Calculated properties

ordered CdAl0.5In1.5O4 (space group #166) by PBE -> mean atomic volume 13.5 Å^3/atom
MoPt2-type VNi2 (1 1 0), 10.2 Å film by PBEsol -> mean NN distance 2.430 Å, extent of the slab's atomic coordinates along the surface normal 8.078 Å, shortest interatomic distance 2.413 Å
ordered GaAs0.25P0.75 (space group #215) by PBE -> bulk modulus K 72 GPa
ordered Sn0.25Ge0.75 (space group #156), neutral Ge vacancy (next to 1 Ge and 3 Sn), 36-atom cell by r2SCAN -> average DOS within approximately ±0.4 eV of the Fermi level 0.179 states/eV per atom
Ru3Sb (space group Pm-3m), neutral Sb-on-Ru antisite, 32-atom cell, Sb-rich by MACE-MPA-0 (machine-learned potential) -> defect formation energy 0.27 eV
scandium platinum silicide (Sc2Pt3Si2) (space group #55), (0 1 0) slab, 8.7 Å film by PBEsol -> average DOS within approximately ±0.2 eV of the Fermi level 0.499 states/eV per atom
SnSi2Ge3 (space group #119), In substitutional on Sn, 1 in 5 by PBEsol -> length of lattice vector a 4.022 Å, c-axis lattice parameter 17.47 Å, doped-site bond distance d_avg, averaged over the 4 nearest neighbours 2.579 Å, relative variation of the volume per atom -0.074 %
defect chalcopyrite manganese thiogallate, Zn substitutional on Ga (site 2 of 2), 10% Zn by PBE -> net spin magnetic moment per cell 24 μB, maximum site-projected spin moment 4.083 μB
Co-Pd compound Co3Pd (space group #44) by PBEsol -> magnetization M 1.37 Bohr magnetons per atom
WC-type NbN (space group P-6m2) by PBEsol -> average DOS within approximately ±0.4 eV of the Fermi level 0.132 states/eV per atom
cobalt(II) oxide, (001)-cut slab, about 12 Å thick, with Mn for the outermost Co by LDA -> electron work function 3.84 eV
beta-nickel monoaluminide, neutral interstitial N atom, 32-atom cell, Al-rich by optB88-vdW (remark: doubtful: it includes the strain energy of another functional's geometry) -> defect formation energy 1.46 eV